Calculated properties

Na–Au pair (neutral atoms, isolated), pair energy minus the sum of the isolated-atom energies, lowest state found / scalar-relativistic PBE0 (remark: not checked against measurements) / energy relative to the separated atoms at R = 0.25 Å: 8278.8 eV / energy relative to the separated atoms at R = 0.3 Å: 5299.6 eV / energy relative to the separated atoms at R = 0.35 Å: 3565.0 eV / energy relative to the separated atoms at R = 0.4 Å: 2494.5 eV / energy relative to the separated atoms at R = 0.45 Å: 1788.6 eV / energy relative to the separated atoms at R = 0.5 Å: 1302.5 eV
an isolated pair of neutral Be and Na atoms, lowest electronic state found, relative to the separate atoms / scalar-relativistic MP2 (remark: not checked against measurements) / energy relative to the separated atoms at R = 0.25 Å: 708.5 eV / energy relative to the separated atoms at R = 0.3 Å: 498.3 eV / energy relative to the separated atoms at R = 0.35 Å: 373.1 eV / energy relative to the separated atoms at R = 0.4 Å: 282.3 eV / energy relative to the separated atoms at R = 0.45 Å: 212.4 eV / energy relative to the separated atoms at R = 0.5 Å: 159.8 eV